We ran r²SCAN+rVV10 on an unsupported (111) nanosheet comprising 3 cationic layers of orthorhombic Pca21-Hf₀.₅Zr₀.₅O₂ (polar c axis, alternating Hf/Zr planes, 4 × (O → 2 F) per 45 Å² surface cell on each side) (remark: not checked against measurements; includes the effect of the field from its faces' net charge; it may have no barrier to the lower form; only metastable) and found that its slab excess energy over the bulk crystal and isolated HF and H₂O at 0 K, divided by the combined area of both faces is -0.915 J m-2, its formation energy relative to bulk monoclinic P21/c and gas-phase HF and H₂O at 0 K is -393.6 meV per cation and its excess energy over the most stable geometry identified for the same slab is 81 meV per cation.
When a free-standing (111) film of 5 cation layers cut from cubic (Fm-3m) HfO2 (with 1 HF taken up on each face per 44 Å² cell) is calculated with one-shot HSE06 on r²SCAN+rVV10 orbitals and geometries (remark: not checked against measurements; the film left that phase as it relaxed, and what it became depends on the search), the slab energy in excess of the bulk crystal and free HF at 0 K, divided by the total area of both surfaces is 0.054 J m-2 and the energy with respect to the bulk monoclinic (P21/c) phase and isolated HF at 0 K is 253.0 meV per cation.